Calculated properties

Calculations on the RuCo2Ag (11-20) surface in #156 (thickness t = 7.9 Å) with HSE06 yield a density of states within about 0.2 eV of the Fermi energy of 0.382 states/eV per atom, a spin polarization P close to the Fermi level of -7.63 % and a largest local magnetic moment (spin contribution) of 2.205 μ_B.

With TASK, we obtain for the Au2ZnGa2 (0001) surface in #164 (thickness t = 10.5 Å) a density of states within about 0.2 eV of the Fermi energy of 0.260 states/eV per atom.

Calculations on Mo2Cr in #164 with PBEsol yield a density of states within about 0.2 eV of the Fermi energy of 0.723 states/eV per atom and a mean Fermi velocity ⟨vF⟩ of 5.881 10⁵ m/s.

With HSE06, we obtain for PtNi5 in P-3m1 a density of states within about 0.2 eV of the Fermi energy of 0.292 states/eV per atom, a spin polarization P close to the Fermi level of -23.46 % and a largest local magnetic moment (spin contribution) of 1.119 μ_B.

With r2SCAN, we obtain for a (010) film of Ru2Si (about 8 Å thick, with W for the outermost Ru) a density of states within about 0.2 eV of the Fermi energy of 0.731 states/eV per atom.

Calculations on the MgPtPdAl (110) surface in #216 (thickness t = 13.1 Å) with optB88-vdW yield a density of states within about 0.2 eV of the Fermi energy of 0.411 states/eV per atom.

With HSE03, we obtain for the Mg2Pd3Sn (10-10) surface in #164 (thickness t = 11.7 Å) a density of states within about 0.2 eV of the Fermi energy of 0.322 states/eV per atom.

With LDA, we obtain for ZnSnBi2 in #122 a density of states within about 0.2 eV of the Fermi energy of 0.093 states/eV per atom.

Calculations on a (001) thin film of Ta10Nb (approximately 7 Å thick, {510} in cubic notation) with r2SCAN yield a density of states within about 0.2 eV of the Fermi energy of 0.922 states/eV per atom.

Calculations on a (110) thin film of Fe5WSi4 (thickness t ≈ 8 Å (ordered-cell indices), Cr substitution at the outermost Fe sites) with r2SCAN yield a density of states within about 0.2 eV of the Fermi energy of 0.546 states/eV per atom, a spin polarization P close to the Fermi level of -17.88 % and a largest local magnetic moment (spin contribution) of 2.655 μ_B.

With GAM, we obtain for Sc3GaO in #63 a density of states within about 0.2 eV of the Fermi energy of 0.711 states/eV per atom.

Calculations on the Ta5Fe (101) surface in #123 (thickness t = 9.1 Å) with PBEsol yield a density of states within about 0.2 eV of the Fermi energy of 0.869 states/eV per atom, a spin polarization P close to the Fermi level of 2.87 % and a largest local magnetic moment (spin contribution) of 0.509 μ_B.

Calculations on a (10-11) thin film of Cr2Rh2C (thickness t ≈ 9 Å (ordered-cell indices), Mo substitution at the outermost Cr sites) with r2SCAN yield a density of states within about 0.2 eV of the Fermi energy of 0.955 states/eV per atom.

Calculations on the Y3C (11-20) surface in #166 (thickness t = 7.1 Å) with r2SCAN yield a density of states within about 0.2 eV of the Fermi energy of 0.833 states/eV per atom.

With LDA, we obtain for the (110) surface of CaZnIn4 in Cmcm (4.3 Å film) a density of states within about 0.2 eV of the Fermi energy of 0.501 states/eV per atom.

Calculations on Hf3Rh2CuGaAl2 in #38 with BEEF-vdW yield a density of states within about 0.2 eV of the Fermi energy of 0.279 states/eV per atom.